Computed values

GAM run on tetragonal CuYAs2(100) surface [I4/mmm], 9.6-Å-thick slab (remark: doubtful: it includes the strain energy of another functional's geometry) finished: specific surface energy = 0.91 J/m2
r2SCAN+rVV10 run on AgCu5Zn4 [P4/mmm], (110) surface, 6.2 Å film (remark: doubtful: the cells may differ in a second way, such as a distortion that only some of them made, so their differences needn't come from the stated change) finished: specific surface energy = 1.52 J/m2
r2SCAN meta-GGA run on tetragonal LaMg8(110) surface [I4/mmm], 13.6-Å-thick slab finished: specific surface energy = 0.81 J/m2
PET-MAD-S 1.6+D3(BJ) (machine-learned potential) run on monoclinic ordered Cd0.25Zn0.75S0.75Te0.25(010) surface [Cm], 4.0-Å-thick slab finished: specific surface energy = 0.36 J/m2
SevenNet-0 (machine-learned potential) run on tetragonal CoWZrSi2(100) surface [I-4m2], 7.5-Å-thick slab finished: specific surface energy = 2.08 J/m2
DFT (PBEsol) run on Ba3MoO6 [C2/m], (010) surface, 6.0 Å film finished: specific surface energy = 0.53 J/m2
r2SCAN meta-GGA run on tetragonal Ni2PtRu(110) surface [P4/mmm], 11.2-Å-thick slab finished: specific surface energy = 2.57 J/m2
PET-OMat-S (machine-learned potential) run on trigonal PtNi(11-20) surface [P3m1], 5.3-Å-thick slab finished: specific surface energy = 2.21 J/m2
SevenNet-0 (machine-learned potential) run on trirutile Ta2NiO6(100) surface, 9.5-Å-thick slab finished: specific surface energy = 0.99 J/m2
PET-OMat-S (machine-learned potential) run on orthorhombic Al2PdFe2B2(100) surface [Cmmm], 4.3-Å-thick slab finished: specific surface energy = 2.44 J/m2
vdW-DF2 run on orthorhombic Sn3Mg4(001) surface [Immm], 11.3-Å-thick slab (remark: doubtful: it includes the strain energy of another functional's geometry) finished: specific surface energy = 0.48 J/m2
PET-OMAD-S (machine-learned potential) run on orthorhombic Al3Ta2(100) surface [Fdd2], 9.1-Å-thick slab finished: specific surface energy = 1.95 J/m2
DFT (PBEsol) run on orthorhombic AgRu5Sc6(001) surface [Immm], 20.2-Å-thick slab finished: specific surface energy = 2.18 J/m2
r2SCAN+rVV10 run on orthorhombic FeSb2(010) surface [Pnnm], 12.9-Å-thick slab (remark: doubtful: it includes the strain energy of another functional's geometry) finished: specific surface energy = 0.99 J/m2
DFT-LDA run on tetragonal ZnAgSr2(110) surface [P4/mmm], 8.2-Å-thick slab finished: specific surface energy = 0.85 J/m2
r2SCAN meta-GGA run on Ti6ZnAs2 [P-62m], (10-10) surface, 5.9 Å film finished: specific surface energy = 2.05 J/m2